{"formula": "oxygen vacancy in amorphous In–Ga–Sn–O (In:Ga:Sn = 1:1:1)", "case": "avg. over sites", "xc": "HSE06 hybrid DFT", "remark": "a learned potential made the glass; not checked against measurements", "lowest single-hop barrier, charge +2, vacancy moving [eV]": 0.79}